When a nearest-neighbor Sr_Zr–Nb_Zr pair in monoclinic O₂Zr (P2₁/c) (charge 0, spin 1/2, about C1 symmetry, nucleus: Zr with 7 O at 2.03 to 2.25 Å, 3.12 Å from the atom with the most spin) is calculated with HSE06 (remark: this charge is never the stable one), the ⁹¹Zr nuclear quadrupole coupling constant (NQCC) is -24.4 MHz, the η_EFG is 0.31, the site spin magnetisation (Voronoi-cell integration) is -0.005 electrons, the Ns↑ − Ns↓ in the atom's PAW sphere is -0.001 electrons and the atomic d spin population ρd (PAW sphere) is -0.003 electrons.